## chlorinated monoclinic HfO2(-111) bearing 2.3 terminal Cl/nm² and 6.9 μ-Cl/nm², one impact of a neutral 15 eV Ar atom, incident along the normal, aimed at a point 0.1 Å from the highest Hf atom, on a line that passes 0.10 Å from Hf at the top and 1.27 Å from O 1.5 Å below the top, slab at 0 K, depths below the host's highest atom, negative above it
r²SCAN molecular dynamics results
remark: one trajectory, not a mean
depth coordinate of the projectile at time 1.3 fs: -4.79 Å
depth coordinate of the projectile at time 8.9 fs: -4.14 Å
depth coordinate of the projectile at time 16.6 fs: -3.49 Å
depth coordinate of the projectile at time 24.3 fs: -2.86 Å
depth coordinate of the projectile at time 34.3 fs: -2.16 Å
depth coordinate of the projectile at time 44.2 fs: -1.75 Å

## bare α-quartz SiO2(0001), closed by siloxane bridges, one impact of a neutral 25 eV Ar atom, incident along the normal, aimed at a point 0.1 Å from the highest Si atom, on a line that passes 1.57 Å from O at the top and 1.51 Å from O 0.1 Å below the top, slab at 0 K, depths below the host's highest atom, negative above it
r²SCAN molecular dynamics results
remark: one trajectory, not a mean
depth coordinate of the projectile at time 1.2 fs: -3.12 Å
depth coordinate of the projectile at time 7.1 fs: -2.47 Å
depth coordinate of the projectile at time 13.1 fs: -1.82 Å
depth coordinate of the projectile at time 19.5 fs: -1.18 Å
depth coordinate of the projectile at time 24.4 fs: -0.83 Å
depth coordinate of the projectile at time 38.5 fs: -0.85 Å